monoclinic Ga6P3SbAs2 (#8); GFN1-xTB (tight binding); K0: 62 GPa
CaIr2Al3 (P4/mmm); HSE06; K0: 128 GPa
orthorhombic Hf2CuGa (#38); PET-OMat-S (machine-learned potential); K0: 118 GPa
La2Ni8AlSi (Immm); SevenNet-0 (machine-learned potential); K0: 126 GPa
orthorhombic InAlB2Sb4 (#25); PET-OMat-S (machine-learned potential); K0: 61 GPa
trigonal AgCu3Al2 (#156); PBEsol; K0: 127 GPa
trigonal AlGeO3 (#162); MACE-MPA-0 (machine-learned potential); K0: 142 GPa
KTlO2 (P-3m1); PET-MAD-S 1.6 (machine-learned potential); K0: 80 GPa
tetragonal Cs2CaH2F2 (#139); HSE06; K0: 23 GPa
RbScSe2 (R-3m); vdW-DF; K0: 40 GPa
Pd2P (Fm-3m); LDA; K0: 194 GPa
orthorhombic TaTi2Mo9 (#71); EAM (force field); K0: 224 GPa